| Crystal | Space group | System | Method | Energy of formation [eV per atom] |
|---|---|---|---|---|
| monoclinic CaMgBeN$_{2}$ | P2$_{1}$/c | - | DFT (r2SCAN) | -1.0 |
| rhombohedral Cs$_{4}$BaCl$_{6}$ | R-3c | - | r²SCAN+rVV10 | -2.5 |
| SrAc2Te4 | C2/m | - | r²SCAN+rVV10 | -1.9 |
| orthorhombic RhTaO$_{4}$ | Cmmm | - | DFT (r2SCAN) | -2.1 |
| monoclinic Cs$_{2}$KNiO$_{4}$ | P2$_{1}$/m | - | r²SCAN+rVV10 | -1.2 |
| orthorhombic Rb$_{2}$Pt$_{3}$Pb$_{4}$ | Fmmm | no spin | r²SCAN+rVV10 | -0.2 |
| triclinic Sc$_{2}$Hf$_{4}$O$_{11}$ | P1 | - | DFT (PBE) | -3.4 |
| CaNiF5 | C2/m | - | r²SCAN+U | -2.8 |
| BaWO3Br2 | Imm2 | - | r²SCAN+rVV10 | -2.2 |
| hexagonal TiMnAs | P-62m | - | DFT (PBE) | -0.7 |
| hexagonal CaCu$_{2}$ | P6/mmm | - | DFT (PBE) | -0.1 |
| tetragonal Bi$_{2}$Th$_{3}$O$_{8}$I$_{2}$ | I4/mmm | - | r²SCAN+rVV10 | -3.0 |
| rhombohedral Nb$_{7}$Ni$_{6}$ | R-3m | - | DFT (r2SCAN) | -0.2 |
| Tl2AgCuTe4 | I-4 | - | DFT (r2SCAN) | -0.2 |
| AgBiTe2 | R3m | - | r²SCAN+rVV10 | -0.2 |
| hexagonal KCuSe | P6$_{3}$/mmc | - | DFT (r2SCAN) | -0.8 |